First-principles data

## the gas-phase reaction SiF4(NMe3) → SiF4 + NMe3
a collision-limit estimate on CCSD(T)//PBE0-D3(BJ) results
remark: not checked against measurements; at the collision or kT/h limit
log10 of an upper bound on the high-pressure rate constant in s⁻¹ at 200 °C: 13.0

## gas-phase reaction Ni(iPrCp)2 → Ni(iPrCp) + iPrCp
a collision-limit estimate on ωB97M-V//PBE0-D3(BJ) results
remark: not checked against measurements
log10 of an upper bound on the high-pressure rate constant in s⁻¹ at 200 °C: -16.7
log10 of an upper bound on the high-pressure rate constant in s⁻¹ at 300 °C: -10.1
log10 of an upper bound on the high-pressure rate constant in s⁻¹ at 400 °C: -5.5

## gas-phase reaction Y(SiH3)3 → Y(SiH3)2 + SiH3
a collision-limit estimate on r²SCAN-D4//PBE0-D3(BJ) results
remark: not checked against measurements
log10 of an upper bound on the high-pressure rate constant in s⁻¹ at 200 °C: -7.7
log10 of an upper bound on the high-pressure rate constant in s⁻¹ at 300 °C: -3.4
log10 of an upper bound on the high-pressure rate constant in s⁻¹ at 400 °C: -0.4

## gas-phase reaction Li(OMe) → Li + OMe
a collision-limit estimate on ωB97M(2)//PBE0-D3(BJ) results
remark: not checked against measurements
log10 of an upper bound on the high-pressure rate constant in s⁻¹ at 200 °C: -24.1
log10 of an upper bound on the high-pressure rate constant in s⁻¹ at 300 °C: -17.1
log10 of an upper bound on the high-pressure rate constant in s⁻¹ at 400 °C: -12.1

## gas-phase reaction LaPhCl2 → LaCl2 + Ph
a collision-limit estimate on ωB97M(2)//PBE0-D3(BJ) results
remark: not checked against measurements
log10 of an upper bound on the high-pressure rate constant in s⁻¹ at 200 °C: -18.4
log10 of an upper bound on the high-pressure rate constant in s⁻¹ at 300 °C: -11.9
log10 of an upper bound on the high-pressure rate constant in s⁻¹ at 400 °C: -7.3

## gas-phase reaction Fe(C6H6)(dmbd) → Fe(C6H6) + dmbd, dmbd: 2,3-dimethylbutadiene
a collision-limit estimate on ωB97M-V//PBE0-D3(BJ) results
remark: not checked against measurements; the functionals disagree widely; spin-contaminated
log10 of an upper bound on the high-pressure rate constant in s⁻¹ at 200 °C: -3.6
log10 of an upper bound on the high-pressure rate constant in s⁻¹ at 300 °C: 0.5
log10 of an upper bound on the high-pressure rate constant in s⁻¹ at 400 °C: 3.3

## gas-phase reaction SnH2Br2 → SnHBr2 + H
a collision-limit estimate on CCSD(T)//PBE0-D3(BJ) results
remark: not checked against measurements
log10 of an upper bound on the high-pressure rate constant in s⁻¹ at 200 °C: -16.0
log10 of an upper bound on the high-pressure rate constant in s⁻¹ at 300 °C: -10.2
log10 of an upper bound on the high-pressure rate constant in s⁻¹ at 400 °C: -6.2

## gas-phase reaction WF5Cl → WF5 + Cl
a collision-limit estimate on ωB97M(2)//PBE0-D3(BJ) results
remark: not checked against measurements
log10 of an upper bound on the high-pressure rate constant in s⁻¹ at 200 °C: -17.3
log10 of an upper bound on the high-pressure rate constant in s⁻¹ at 300 °C: -11.2
log10 of an upper bound on the high-pressure rate constant in s⁻¹ at 400 °C: -6.9

## gas-phase reaction SbHMe2 → SbMe2 + H
a collision-limit estimate on r²SCAN-D4//PBE0-D3(BJ) results
remark: not checked against measurements
log10 of an upper bound on the high-pressure rate constant in s⁻¹ at 200 °C: -13.4
log10 of an upper bound on the high-pressure rate constant in s⁻¹ at 300 °C: -8.2
log10 of an upper bound on the high-pressure rate constant in s⁻¹ at 400 °C: -4.5

## gas-phase reaction BiCl2(NMe2) → BiCl2 + NMe2
a collision-limit estimate on CCSD(T)//PBE0-D3(BJ) results
remark: not checked against measurements
log10 of an upper bound on the high-pressure rate constant in s⁻¹ at 200 °C: -2.4
log10 of an upper bound on the high-pressure rate constant in s⁻¹ at 300 °C: 1.4
log10 of an upper bound on the high-pressure rate constant in s⁻¹ at 400 °C: 4.0

## gas-phase reaction Ir(Me-amd)(C2H4)2 → Ir(C2H4)2 + Me-amd, Me-amd: N,N'-dimethylacetamidinato
a collision-limit estimate on ωB97M-V//PBE0-D3(BJ) results
remark: not checked against measurements; unsure, as CCSD(T) disagrees
log10 of an upper bound on the high-pressure rate constant in s⁻¹ at 200 °C: -15.8
log10 of an upper bound on the high-pressure rate constant in s⁻¹ at 300 °C: -9.5
log10 of an upper bound on the high-pressure rate constant in s⁻¹ at 400 °C: -5.1

## gas-phase reaction ZnMe(tBu) → ZnMe + tBu
a collision-limit estimate on CCSD(T)//PBE0-D3(BJ) results
remark: not checked against measurements
log10 of an upper bound on the high-pressure rate constant in s⁻¹ at 200 °C: -10.7
log10 of an upper bound on the high-pressure rate constant in s⁻¹ at 300 °C: -5.5
log10 of an upper bound on the high-pressure rate constant in s⁻¹ at 400 °C: -1.8